DFT results

PBEsol on HSE06 geometries predicts that the Sc_Hf–Y_Hf complex in hafnium zirconate in Pc (polar orthorhombic phase, Hf and Zr in alternate (001) planes, charge -1, spin 1/2, about C1 symmetry) (remark: this charge is never the stable one) has a N↑ − N↓ summed over all Hf atoms of 0.00 electrons, a N↑ − N↓ summed over all O atoms of 1.02 electrons, a N↑ − N↓ summed over all Sc atoms of -0.01 electrons, a N↑ − N↓ summed over all Y atoms of 0.00 electrons and a N↑ − N↓ summed over all Zr atoms of -0.01 electrons.
r²SCAN on HSE06 geometries gives the Ti_Hf–Y_Hf complex in ferroelectric orthorhombic hafnium dioxide (charge 0, spin 1/2, about C1 symmetry) (remark: a lower, rearranged state exists; the electron may be partly the host's own) a N↑ − N↓ summed over all Hf atoms of -0.02 electrons, a N↑ − N↓ summed over all O atoms of 1.05 electrons, a N↑ − N↓ summed over all Ti atoms of -0.03 electrons and a N↑ − N↓ summed over all Y atoms of 0.00 electrons.